{"compound": "Ga₂Ca", "space_group": "P6₃/mmc", "method": "optB88-vdW", "D(E) averaged from about 0.2 eV below to about 0.2 eV above EF [states/eV per atom]": 0.125}
{"compound": "TaNbW2", "space_group": "P2/m", "system": "-2% biaxial strain in the (001) plane", "method": "GGA-PBEsol", "longest W–neighbour distance in the first coordination sphere [Å]": 2.847, "(001) out-of-plane strain [%]": 2.572}
{"compound": "Sn₃As₄", "space_group": "P6₃/m", "method": "GGA-PBE", "D(E) averaged from about 0.4 eV below to about 0.4 eV above EF [states/eV per atom]": 0.288}
{"compound": "PtFeGe₂", "space_group": "P2₁", "system": "(001) biaxial strain, ε = -1.2%", "method": "WC", "maximum site-projected spin moment [μB]": 1.610}
{"compound": "Pt₃La₄O₁₀", "space_group": "I4/mmm", "method": "GGA-PBEsol", "V/N [Å^3/atom]": 13.6}
{"compound": "BaCsI₃", "space_group": "Pnma", "system": "uniaxial strain ∥ [001]: -2.25%", "method": "r²SCAN", "calculated Eg^dir [eV]": 4.178}
{"compound": "B8N7Sb", "space_group": "Fmm2", "method": "vdW-DF-cx", "remark": "doubtful: it includes the strain energy of another functional's geometry", "enthalpy of formation [eV per atom]": -0.58}
{"compound": "Li2TaNbO6", "space_group": "R-3", "system": "at 4 GPa", "method": "GGA-PBEsol", "calculated energy gap [eV]": 2.91}
{"compound": "NiNa₆B₄O₁₀", "space_group": "P1̄", "method": "PBE+U", "a [Å]": 3.841, "b-axis lattice constant [Å]": 7.707, "lattice constant c [Å]": 10.28}
{"compound": "GaTlCs₂Br₃F₃", "space_group": "R3m", "method": "GGA-PBE", "V/N [Å^3/atom]": 29.3}
{"compound": "KSc2AgSe4", "space_group": "P2/m", "method": "PET-MAD-S 1.6 (machine-learned potential)", "V/N [Å^3/atom]": 24.2}
{"compound": "La2MnTiO6", "space_group": "Fm-3m", "method": "GGA-PBE", "magnetic moment per atom [μ_B/atom]": 0.10}
{"compound": "AlIn₂N₂Sb", "space_group": "Imm2", "method": "PET-OMat-S (machine-learned potential)", "remark": "without LO-TO splitting", "maximum zone-center phonon frequency (no LO-TO splitting) [cm⁻¹]": 633}
{"compound": "Ga₃NPAs", "space_group": "P3m1", "method": "PET-OMat-S (machine-learned potential)", "B0 [GPa]": 80}
{"compound": "SnInAgCu", "space_group": "P3m1", "method": "GGA-PBEsol", "D(E) averaged from about 0.2 eV below to about 0.2 eV above EF [states/eV per atom]": 0.379, "average Fermi velocity [10⁵ m/s]": 9.693}
{"compound": "SnCa₆GeO₂", "space_group": "P4/mmm", "system": "(001) biaxial strain, ε = -1.2%", "method": "SevenNet-l3i5 (machine-learned potential)", "V/N [Å^3/atom]": 21.7}
{"compound": "Ti₂LiO₄ spinel", "system": "+1.5% (001) biaxial strain, out-of-plane dimension fixed", "method": "AM05", "D(E) averaged from about 0.4 eV below to about 0.4 eV above EF [states/eV per atom]": 0.338}
{"compound": "MgSnSi2O7", "space_group": "C2", "method": "r²SCAN", "remark": "doubtful", "directionally averaged hole effective mass (harmonic mean) [m0]": 2.540}
{"compound": "Cd₄SSe₂Te", "space_group": "P3m1", "method": "Stillinger-Weber (force field)", "Hill-averaged shear modulus GH [GPa]": 28.40, "aggregate Young's modulus Y (VRH) [GPa]": 71.83, "C11 [GPa]": 87.92, "C12 [GPa]": 32.33, "C13 [GPa]": 30.01, "C33 [GPa]": 97.88}
{"compound": "cubic tetranickel nitride", "method": "GGA-PBEsol", "D_calc [g/cc]": 8.321, "average nearest-neighbour interatomic distance [Å]": 1.990, "a [Å]": 3.675, "avg. 1NN shell distance (Ni site) [Å]": 2.345, "expt.": "a = 3.72 Å (cubic, Fe4N type)"}
{"compound": "rocksalt silver(I) bromide", "space_group": "Fm3̄m", "system": "(111) biaxial strain, ε = -1%", "method": "HSE", "calculated energy gap [eV]": 2.00, "expt.": "unstrained AgBr (rock-salt, Fm-3m): band gap = 2.7 eV"}
{"compound": "Sn₂LaNaO₆", "space_group": "Fm3̄m", "system": "at 5 gigapascals", "method": "SevenNet-l3i5 (machine-learned potential)", "V/N [Å^3/atom]": 13.1}
{"compound": "Zn4Te3Se", "space_group": "P-43m", "method": "DFT-LDA", "remark": "doubtful", "total (electronic + ionic) dielectric constant": 11.4}
{"compound": "Mo₂W₂S₅Se₃", "system": "freestanding sheet", "method": "optB88-vdW", "remark": "doubtful", "directionally averaged hole effective mass (harmonic mean) [m0]": 3.010}
{"compound": "AlGa₃InSb₅", "space_group": "R3m", "system": "(0001) biaxial strain, ε = -2%", "method": "GGA-PBE", "V/N [Å^3/atom]": 30.4}
{"compound": "Hf2ZrTiO8", "space_group": "C222", "system": "+4.5% biaxial strain in the (001) plane, other dimensions held", "method": "GGA-PBEsol", "average nearest-neighbour interatomic distance [Å]": 2.058, "min. Ti–1NN distance [Å]": 2.009, "longest Ti–neighbour distance in the first coordination sphere [Å]": 2.107}
{"compound": "ZrSi₃O₈", "space_group": "P3m1", "method": "GGA-PBEsol", "D_calc [g/cc]": 2.110, "average nearest-neighbour interatomic distance [Å]": 1.640, "a [Å]": 5.440, "lattice constant c [Å]": 9.316, "average nearest-neighbor distance at the 4-coordinate Zr site [Å]": 1.917}
{"compound": "orthorhombic tungsten diphosphide", "system": "uniaxial strain ∥ [010]: -2%", "method": "GGA-PBE", "D(E) averaged from about 0.2 eV below to about 0.2 eV above EF [states/eV per atom]": 0.178, "E_strain [meV/atom]": 7.217, "uniaxial normal stress (compression negative) [GPa]": -7.717}
{"compound": "zinc metasilicate", "space_group": "Pnma", "method": "MACE-MPA-0 (machine-learned potential)", "B0 [GPa]": 233, "expt.": "ZnSiO3 (ilmenite): bulk modulus = 216 GPa (K' assumed 4, static compression XRD)"}
{"compound": "PdPt₃Si₄", "space_group": "Pm", "system": "(010) biaxial strain, ε = +1%", "method": "MACE-MPA-0 (machine-learned potential)", "E_strain [meV/atom]": 2.091, "average in-plane stress (σxx + σyy)/2 (tensile > 0) [GPa]": 2.207}
{"compound": "B2 CoAl", "space_group": "Pm-3m", "method": "AM05", "enthalpy of formation [eV per atom]": -0.59, "expt.": "formation enthalpy = -108 kJ/mol"}
{"compound": "Tl₈Cr₄Er", "space_group": "I4/mmm", "method": "GGA-PBE", "V/N [Å^3/atom]": 24.0}